Simulation summary

| compound | case | theory | result |
|---|---|---|---|
| [In(CH₂N₅)(CH₃N₅)(OH)(H₂O)₃]+ in water | octahedral, singlet, ligand bound by 2 ring N, protonated at ring N; ligand, in any protonation state: 5-aminotetrazolate | B3LYP-D4/C-PCM with 12 explicit outer waters | mean coordination bond length ⟨In–N(ring)⟩ 2.260 Å; average In–O distance to the hydroxo ligands 2.112 Å; average In–O distance to the coordinated water molecules 2.227 Å; number of H-bonds donated by the solute to the outer waters 6; number of H-bonds accepted by the solute from the outer waters 4 |
| aqueous [In(C2H3N3)(H2O)5]³⁺ | octahedral, singlet, ligand bound by 1 ring N, protonated at ring N; ligand, in any protonation state: 1,2,3-triazole | B3LYP-D4/C-PCM with 12 explicit outer waters | mean coordination bond length ⟨In–N(ring)⟩ 2.259 Å; average In–O distance to the coordinated water molecules 2.202 Å; number of H-bonds donated by the solute to the outer waters 11; number of H-bonds accepted by the solute from the outer waters 2 |
| [In(C₇H₆N₂)(OH)(H₂O)₄]²⁺(aq) | octahedral, singlet, ligand bound by 1 ring N, protonated at ring N; ligand, in any protonation state: benzimidazole | B3LYP-D4/C-PCM with 12 explicit outer waters | mean coordination bond length ⟨In–N(ring)⟩ 2.197 Å; average In–O distance to the hydroxo ligands 2.118 Å; average In–O distance to the coordinated water molecules 2.240 Å; number of H-bonds donated by the solute to the outer waters 10; number of H-bonds accepted by the solute from the outer waters 2 |
| aqueous [In(CH3N5)(OH)(H2O)4]²⁺ | octahedral, singlet, ligand bound by 1 ring N, protonated at ring N; ligand, in any protonation state: 5-aminotetrazolate | B3LYP-D4/C-PCM with 12 explicit outer waters | mean coordination bond length ⟨In–N(ring)⟩ 2.264 Å; average In–O distance to the hydroxo ligands 2.106 Å; average In–O distance to the coordinated water molecules 2.231 Å; number of H-bonds donated by the solute to the outer waters 10; number of H-bonds accepted by the solute from the outer waters 3 |